{"formula": "IrCuBe2", "sg": "P4/mmm", "xc": "r²SCAN", "volume per atom [Å³ per atom]": 10.4}